DFT results

Formula; Case; Method; Remark; Si···S separation of the attacked centre and the guest molecule's S [Å]
hydrogenated amorphous silicon, with 10% H (modelled as H12Si108); reaction Si-H + H2S → Si-SH + H2 of one molecule with one Si-H bond, at one 1.5 Å bond picked for a low product, with the attacked Si bonded to 1 H and 3 Si, and the leaving H to 1 Si, in the product; r2SCAN+rVV10; a learned potential made the glass; 2.16